orthorhombic EuH2 (Pnma), evaluated at temperature T = 300 K by r2SCAN -> upper cut-off frequency enclosing 50% of the integrated spectral thermal conductivity κ(ω) for 100 nm grains 74 1/cm, upper cut-off frequency enclosing 90% of the integrated spectral thermal conductivity κ(ω) for 100 nm grains 104 1/cm
monoclinic SnGe4O9 (C2) by r2SCAN -> formation energy from the elements -1.7 eV atom⁻¹